First-principles data

Calculations on beta-Ga₂O₃ (C2/m) containing 3.2×10²¹ vanadium atoms per cubic centimeter in place of 8.33% of its gallium atoms (neutral impurity under periodic boundary conditions, site surrounded by 6 O, cell held at the undoped r2SCAN lattice, without spin-orbit coupling) with LAK on r2SCAN geometries (remark: not checked against measurements) yield a mean energy of the second-lowest majority-spin vanadium d level in the conduction band above the valence band maximum of 5.93 eV, a bottom of the second-lowest majority-spin vanadium d level in the conduction band above the valence band edge of 5.16 eV, a top of the second-lowest majority-spin V d level in the conduction band above the valence band edge of 6.78 eV, a filling fraction of the second-lowest V d level in the conduction band for the majority spin of 0.0 % and a V projection of the second-lowest majority-spin V d-like band in the CB of 62 %.